Computed values

crystal  case  functional  remark  In 1s binding energy shift without final-state effects, relative to the In average in the defect-free film [eV]  defect-induced initial-state shift in the In 1s binding energy of the same atom [eV]
non-crystalline InGaZnO4  In atom (bonded to 6 O; 2.68 Å from the defect) at interstitial H (charge +1; as a hydroxyl; nearest metals Zn at 2.3 Å, Zn at 2.4 Å, Zn at 2.5 Å, In at 2.5 Å and In at 2.7 Å)  DFT (r2SCAN)  not checked against measurements; a learned potential made the glass; without the cell's charged background, about 0.2 eV higher per unit of positive charge; with the core hole its sign may differ  -0.02  0.00
amorphous In-Zn-O with In:Zn = 1:2  In atom (bonded to 4 O and 1 H; to 5 O without the defect; 2.25 Å from the defect) at interstitial H (charge -1; as H on metal; nearest metals Zn at 1.6 Å, In at 2.3 Å, In at 2.5 Å, Zn at 2.8 Å and In at 3.1 Å)  DFT (r2SCAN)  not checked against measurements; a learned potential made the glass; the structure isn't a minimum in HSE06; usually not the lowest form at this charge; includes a lasting rearrangement of the glass; without the cell's charged background, about 0.2 eV higher per unit of positive charge; with the core hole its sign may differ  -0.13  0.09